According to PET-MAD-S 1.6 (machine-learned potential), neutral antisite vanadium on the Ta sublattice in Ta2VC3 (P-3m1) (24-atom simulation cell, with respect to the elemental phases) has a formation energy of 0.37 eV.
According to optB88-vdW, a Li_{i}⁰ center in 2H-tungsten diselenide (P6_3/mmc) (24-atom supercell at +1% equibiaxial strain parallel to (0001), Se-rich growth conditions) (remark: doubtful: it includes the strain energy of another functional's geometry) has a formation energy of 0.24 eV.
According to r2SCAN, a Vac_{Ga}⁰ center in InGaS3 (R3c) (30-atom simulation cell, with respect to the elemental phases) (remark: doubtful: it includes the strain energy of another functional's geometry) has a formation energy of 5.06 eV.
According to SevenNet-0 (machine-learned potential), a Vac_{S}⁰ center in Cd2SSe (R-3m) (28-atom simulation cell, with respect to the elemental phases) has a formation energy of 1.41 eV.
According to PBE+D3(BJ), a Vac_{O}⁰ center in L-antimony(III) oxyfluoride (Pnma) (24-atom simulation cell, with respect to the elemental phases) (remark: doubtful) has a formation energy of 4.00 eV.
According to SevenNet-l3i5 (machine-learned potential), a Vac_{W}⁰ center in NbW2MoS8 (P-6m2) (36-atom simulation cell, with respect to the elemental phases) (remark: doubtful: it includes the strain energy of another functional's geometry) has a formation energy of 4.57 eV.
According to PBEsol, an In_{Al}⁰ center (site 3 of 3) in In3Al3P5As (P3m1) (36-atom simulation cell, with respect to the elemental phases) has a formation energy of 0.54 eV.
According to PET-MAD-S 1.6 (machine-learned potential), a Ta_{Si}⁰ center (next to 3 Mo, 5 Si and 2 Ta) in TaWMoSi6 (Cm) (27-atom simulation cell, with respect to the elemental phases) has a formation energy of 1.67 eV.
At the PBE level, a neutral Fe-on-Co antisite in CoFe (R-3m) (32-atom cell, Fe-rich) shows a formation energy of 0.28 eV.
According to PBE+D3(BJ), a Li_{i}⁰ center in Zn2SnGeO6 (R3) (40-atom simulation cell, with respect to the elemental phases) (remark: doubtful: it includes the strain energy of another functional's geometry) has a formation energy of -0.79 eV.
At the PBE+D3(BJ) level, a Vac_{Pt}⁰ center in 1T-platinum diselenide (27-atom host supercell, Se-rich regime) (remark: doubtful: the cell, or its vacuum, may be too small for this result) shows a formation energy of 1.07 eV.
According to SevenNet-0 (machine-learned potential), a Vac_{Na}⁰ center in monoclinic sodium hydroxide (P2_1/m) (24-atom simulation cell, with respect to the elemental phases) has a formation energy of 3.27 eV.
At the PBE level, an Y_{Ga}⁰ center in YScGaN3 (P3m1) (24-atom simulation cell, with respect to the elemental phases) shows a formation energy of -2.55 eV.
At the PBE+D3(BJ) level, a Vac_{S}⁰ center (site 1 of 3) in W2S3Se (P3m1) (24-atom simulation cell, with respect to the elemental phases) shows a formation energy of 3.56 eV.
According to PBEsol, a neutral O vacancy (next to 2 Ti) in BaTiO3 (Pm) (under -1% of biaxial strain in the (001) plane, 30-atom cell, from the pure elements) has a formation energy of 5.60 eV.
At the PBEsol level, a neutral Au vacancy in RbAu (Pm-3m) (32-atom cell, Rb-rich) shows a formation energy of -0.40 eV.
According to PBE, a Mn_{In}⁰ center in In2Mn2O7 (Fd-3m) (44-atom simulation cell, with respect to the elemental phases) (remark: doubtful: it includes the strain energy of another functional's geometry) has a formation energy of -0.12 eV.
According to r2SCAN, a Vac_{O}⁰ center (site 3 of 6) in MgZn5O6 (Cm) (36-atom simulation cell, with respect to the elemental phases) has a formation energy of 4.62 eV.
At the WC level, a neutral Al vacancy (site 1 of 3) in GaAlSb2 (Pm) (24-atom cell, from the pure elements) (remark: doubtful: it includes the strain energy of another functional's geometry) shows a formation energy of 2.01 eV.
At the PBEsol+SOC level, a Vac_{Si}⁰ center in HfPtSi (F-43m) (24-atom simulation cell, with respect to the elemental phases) shows a formation energy of 3.91 eV.
At the MACE-MPA-0 (machine-learned potential) level, a neutral Al vacancy in CdZnAl4O8 (F-43m) (28-atom cell, from the pure elements) shows a formation energy of 10.94 eV.
At the r2SCAN level, a La_{Cu}⁰ center in LaCu2Ge2 (I4/mmm) (25-atom simulation cell, with respect to the elemental phases) shows a formation energy of 2.54 eV.
At the PBE level, a Vac_{Cd}⁰ center in potassium cadmium trichloride (Pm-3m) (40-atom simulation cell, with respect to the elemental phases) (remark: doubtful: it includes the strain energy of another functional's geometry) shows a formation energy of 4.36 eV.
According to r2SCAN+rVV10, a Vac_{Co}⁰ center in spinel magnesium cobaltite (28-atom simulation cell, with respect to the elemental phases) (remark: doubtful: it includes the strain energy of another functional's geometry) has a formation energy of 4.84 eV.